Calculated properties

crystal; case; theory; remark; result
NH2/NH-terminated β-Si3N4(0001) (6.0 and 6.0 nm⁻², respectively); "reaction N-SiH(NH2)2* + NH3 → N-Si(NH2)3* + H2 (co-reactant's ligand exchange; following N-H* + SiH2Cl2 → N-SiH2Cl* + HCl and then N-SiH2Cl* + NH3 → N-SiH2(NH2)* + HCl and then N-SiH2(NH2)* + NH3 → N-SiH(NH2)2* + H2; the grafted Si is bonded to one NH of the surface), 1.50 nm² cell"; transition-state theory on HSE06-D3(BJ)//r2SCAN+rVV10 with a ωB97M-V cluster correction; "r2SCAN+rVV10 missed its lab check on barriers; a higher saddle may lie on the way"; "log10 of the pseudo-first-order rate constant (s⁻¹) for reaction of a free site with the gas at 1 Torr and 100 °C -15.7; log10 of the pseudo-first-order rate constant (s⁻¹) for reaction of a free site with the gas at 1 Torr and 200 °C -12.0; log10 of the pseudo-first-order rate constant (s⁻¹) for reaction of a free site with the gas at 1 Torr and 300 °C -9.6; log10 of the pseudo-first-order rate constant (s⁻¹) for reaction of a free site with the gas at 1 Torr and 400 °C -7.8; decadic logarithm of the unimolecular rate constant (s⁻¹) for reaction of the adsorbed complex at 100 °C -10.3; decadic logarithm of the unimolecular rate constant (s⁻¹) for reaction of the adsorbed complex at 200 °C -5.8"
α-cristobalite SiO2(101) slab with 4.9 single Si–OH groups per square nanometer of surface; "reaction O-Si(SiCl3)Cl2* + iPrOH → O-Si(SiCl3)Cl(OiPr)* + HCl (co-reactant's ligand exchange; following O-H* + Si2Cl6 → O-Si(SiCl3)Cl2* + HCl; the grafted Si is bonded to one O of the surface; SiCl3 = trichlorosilyl), 1.63 nm² cell"; transition-state theory on HSE06-D3(BJ)//r2SCAN+rVV10 with a CCSD(T) cluster correction; "r2SCAN+rVV10 missed its lab check on barriers; a higher saddle may lie on the way"; "log10 of the pseudo-first-order rate constant (s⁻¹) for reaction of a free site with the gas at 1 Torr and 100 °C 0.3; log10 of the pseudo-first-order rate constant (s⁻¹) for reaction of a free site with the gas at 1 Torr and 200 °C 0.0; log10 of the pseudo-first-order rate constant (s⁻¹) for reaction of a free site with the gas at 1 Torr and 300 °C -0.1; log10 of the pseudo-first-order rate constant (s⁻¹) for reaction of a free site with the gas at 1 Torr and 400 °C -0.2; decadic logarithm of the unimolecular rate constant (s⁻¹) for reaction of the adsorbed complex at 100 °C 2.1; decadic logarithm of the unimolecular rate constant (s⁻¹) for reaction of the adsorbed complex at 200 °C 4.1"
(111) face of silicon capped with hydrogen atoms; "reaction GeCl4(g) + H* → GeCl3* + HCl(g) (exchange with a surface group; the two bonds swap partners) at a surface Si atom, 1.15 nm² cell"; transition-state theory on HSE06-D3(BJ)//r2SCAN+rVV10 with a CCSD(T) cluster correction; not checked against measurements; "log10 of the gas-surface reaction rate in s⁻¹ per free site at a reactant gas pressure of 1 Torr and 400 °C -13.7; log10 of the gas-surface reaction rate in s⁻¹ per free site at a reactant gas pressure of 1 Torr and 600 °C -9.8; log10 of the gas-surface reaction rate in s⁻¹ per free site at a reactant gas pressure of 1 Torr and 800 °C -7.4; log10 of the gas-surface reaction rate in s⁻¹ per free site at a reactant gas pressure of 1 Torr and 1000 °C -5.7; log k (base 10, s⁻¹) referenced to the adsorbed state, T = 400 °C -5.2; log k (base 10, s⁻¹) referenced to the adsorbed state, T = 600 °C -1.0"
bare Ge(111), with adatoms and rest atoms (2×2); etch step SF4(g) → F (on 1 Ge) + SF3 (on 1 Ge) (SF4 breaking its S-F bond), 1.66 nm² cell; transition-state theory on r2SCAN+rVV10; not checked against measurements; "log₁₀[r(1 Torr, 250 °C)/s⁻¹] for reaction from the gas phase (r per free site) 4.7; log₁₀[r(1 Torr, 600 °C)/s⁻¹] for reaction from the gas phase (r per free site) 3.5; decadic logarithm of the barrier-crossing rate constant in s⁻¹ from the adsorbed state at 25 °C 11.3; decadic logarithm of the barrier-crossing rate constant in s⁻¹ from the adsorbed state at 250 °C 11.8; decadic logarithm of the barrier-crossing rate constant in s⁻¹ from the adsorbed state at 600 °C 12.0"
otherwise H-covered 2×1 surface of 3C-SiC(001); reaction SiHCl3(g) → SiHCl2* + Cl* (dissociative adsorption) at the two atoms of one dimer (bare Si and bare Si), 1.52 nm² cell; transition-state theory on RPBE//r2SCAN+rVV10; r2SCAN+rVV10 missed its lab check on barriers; "log10 of the gas-surface reaction rate in s⁻¹ per free site at a reactant gas pressure of 1 Torr and 1100 °C -0.5; log10 of the gas-surface reaction rate in s⁻¹ per free site at a reactant gas pressure of 1 Torr and 1350 °C -0.1; log10 of the gas-surface reaction rate in s⁻¹ per free site at a reactant gas pressure of 1 Torr and 1600 °C 0.1"